DFT results

In2GaSe2S, 2D sheet, +1.5% uniaxial strain along a shortest lattice vector, other dimensions held by DFT-PBEsol => mean NN distance 2.519 Å, distance between the outermost atomic planes 5.224 Å, min. In–1NN distance 2.553 Å, longest In–neighbour distance in the first coordination sphere 2.766 Å
tetragonal BaMnSb2 (barium manganese antimonide) [I4/mmm], +2.4% biaxial strain in the (001) plane, other dimensions held by DFT-PBE (remark: not the ground state) => mean NN distance 3.113 Å
GaAlP2 [R3m], +3% uniaxial strain along [1-100], other dimensions held by DFT-PBE => mean NN distance 2.397 Å, min. Al–1NN distance 2.392 Å, longest Al–neighbour distance in the first coordination sphere 2.424 Å
monoclinic AgCuCr2Se4 (silver copper chromium selenide) [Cm], +3% biaxial strain in the (001) plane, other dimensions held by DFT (LDA) => mean NN distance 2.471 Å, min. Se–1NN distance 2.431 Å, longest Se–neighbour distance in the first coordination sphere 2.687 Å
Ge5Si3 [R3m], +2.25% uniaxial strain along [0001], other dimensions held by DFT-PBEsol => mean NN distance 2.421 Å, min. Si–1NN distance 2.417 Å, longest Si–neighbour distance in the first coordination sphere 2.437 Å
Y3Sc2In3N8 [Pm], +3% uniaxial strain along [010], other dimensions held by DFT-PBE => mean NN distance 2.192 Å, min. Sc–1NN distance 2.100 Å, longest Sc–neighbour distance in the first coordination sphere 2.231 Å
Pb2HfZrO6 [P4mm], +1.6% biaxial strain in the (110) plane, other dimensions held by DFT (r2SCAN) => mean NN distance 2.138 Å, min. Hf–1NN distance 1.974 Å, longest Hf–neighbour distance in the first coordination sphere 2.320 Å
tetragonal Ti-Mo-Rh-Co compound TiMoRh3Co3 [P4mm], +1.6% biaxial strain in the (001) plane, other dimensions held by DFT-PBEsol => mean NN distance 2.558 Å, min. Mo–1NN distance 2.488 Å, longest Mo–neighbour distance in the first coordination sphere 2.649 Å
Au2Ga2S3Te, 2D sheet by DFT-PBE => mean NN distance 2.396 Å, distance between the outermost atomic planes 6.065 Å, unit cell dimension a 3.836 Å, unit-cell edge length b 13.57 Å, ⟨dNN⟩ (Au site, 4-fold coordination) 2.613 Å
orthorhombic La2TiO5, +2.4% uniaxial strain along [100], other dimensions held by DFT (r2SCAN) => mean NN distance 2.083 Å, min. Ti–1NN distance 1.794 Å, longest Ti–neighbour distance in the first coordination sphere 2.032 Å
monoclinic scandium pyrosilicate (Sc2Si2O7) [C2/m], on the lattice of In2Si2O7 by DFT-PBE => mean NN distance 1.744 Å, ⟨dNN⟩ (Sc site, 6-fold coordination) 2.186 Å
rhombohedral CrTiCN [R3m], -3% biaxial strain in the (0001) plane, other dimensions held by DFT-PBEsol => mean NN distance 2.007 Å, min. N–1NN distance 2.050 Å, longest N–neighbour distance in the first coordination sphere 2.061 Å
trigonal Ca2SSe [P3m1], on the lattice of Cd2SSe by DFT-PBE => mean NN distance 2.606 Å, ⟨dNN⟩ (Ca site, 4-fold coordination) 2.629 Å
MoSSe, sheet, +1% biaxial strain in its plane by DFT-PBEsol => mean NN distance 2.442 Å, distance between the outermost atomic planes 3.202 Å, min. Se–1NN distance 2.518 Å, longest Se–neighbour distance in the first coordination sphere 2.518 Å
tetragonal LiAuO (lithium gold oxide) [I4/mmm], on the lattice of LiAgO by DFT-PBE => mean NN distance 1.984 Å, ⟨dNN⟩ (Au site, 2-fold coordination) 2.088 Å
trigonal MgZn3O4 (magnesium zinc oxide) [P3m1], +1.6% uniaxial strain along [1-100], other dimensions held by DFT (LDA) => mean NN distance 1.961 Å, min. O–1NN distance 1.952 Å, longest O–neighbour distance in the first coordination sphere 1.974 Å
cubic perovskite SrNbO3, -2.25% biaxial strain in the (110) plane, other dimensions held by DFT-PBEsol => mean NN distance 2.136 Å, min. O–1NN distance 1.964 Å, longest O–neighbour distance in the first coordination sphere 1.987 Å
orthorhombic Hf2ZrSiO8 [Cmmm], on the lattice of Hf2ZrTiO8 by DFT (r2SCAN) => mean NN distance 1.963 Å, ⟨dNN⟩ (Si site, 6-fold coordination) 1.876 Å
trigonal Mg2Cd2Se3Te [P3m1], +3.6% biaxial strain in the (0001) plane, other dimensions held by DFT-PBE => mean NN distance 2.695 Å, min. Te–1NN distance 2.824 Å, longest Te–neighbour distance in the first coordination sphere 2.910 Å
tantalum(IV) telluride (TaTe2), 2D sheet by DFT (LDA) => mean NN distance 2.770 Å, distance between the outermost atomic planes 3.642 Å, unit cell dimension a 3.615 Å, ⟨dNN⟩ (Ta site, 6-fold coordination) 2.770 Å
InNbO4 [Cmmm], on the lattice of BiNbO4 by DFT-PBEsol => mean NN distance 2.078 Å, ⟨dNN⟩ (In site, 6-fold coordination) 2.277 Å
rhombohedral TiV2RuO6 (titanium vanadium ruthenium oxide) [R3], +1% biaxial strain in the (0001) plane, other dimensions held by DFT-PBEsol => mean NN distance 1.966 Å, min. Ti–1NN distance 1.935 Å, longest Ti–neighbour distance in the first coordination sphere 2.074 Å
rhombohedral Y3ScO6 (yttrium scandium oxide) [R3], on the lattice of Y3AlO6 by DFT-PBEsol => mean NN distance 2.098 Å, ⟨dNN⟩ (Sc site, 6-fold coordination) 2.080 Å
CdSc2Se4 (cadmium scandium selenide), 2D sheet by DFT-PBEsol => mean NN distance 2.547 Å, distance between the outermost atomic planes 9.805 Å, unit cell dimension a 4.145 Å, ⟨dNN⟩ (Cd site, 6-fold coordination) 2.797 Å
monoclinic TaNbC2 (tantalum niobium carbide) [Cm], +1% uniaxial strain along [001], other dimensions held by DFT-PBEsol => mean NN distance 2.220 Å, min. C–1NN distance 2.212 Å, longest C–neighbour distance in the first coordination sphere 2.253 Å
tetragonal Au-Sn compound AuSn3 [I4/mmm], on the lattice of AuIn3 by DFT-PBEsol => mean NN distance 3.151 Å, ⟨dNN⟩ (Sn site, 12-fold coordination) 3.168 Å
Ta2NbSi6 [C222], +2% biaxial strain in the (001) plane, other dimensions held by DFT (r2SCAN) => mean NN distance 2.582 Å, min. Si–1NN distance 2.562 Å, longest Si–neighbour distance in the first coordination sphere 2.903 Å
WMo3O12 [Pm], +0.75% shear strain between [010] and [100] by rev-vdW-DF2 => mean NN distance 1.778 Å, min. Mo–1NN distance 1.680 Å, longest Mo–neighbour distance in the first coordination sphere 2.130 Å
tetragonal Mn2AsCl [P4mm], +3% shear strain between [110] and [001] by rev-vdW-DF2 => mean NN distance 2.422 Å, min. As–1NN distance 2.451 Å, longest As–neighbour distance in the first coordination sphere 2.455 Å
titanium(IV) selenide (TiSe2), 2D sheet by DFT (r2SCAN) => mean NN distance 2.556 Å, distance between the outermost atomic planes 3.047 Å, unit cell dimension a 3.554 Å, ⟨dNN⟩ (Ti site, 6-fold coordination) 2.556 Å
MoS2, sheet, -1.6% biaxial strain in its plane by DFT-PBEsol => mean NN distance 2.381 Å, distance between the outermost atomic planes 3.153 Å, min. Mo–1NN distance 2.381 Å, longest Mo–neighbour distance in the first coordination sphere 2.381 Å
AgGeF6 [P-1], on the lattice of AgSnF6 by DFT-PBEsol => mean NN distance 1.860 Å, ⟨dNN⟩ (Ge site, 6-fold coordination) 1.830 Å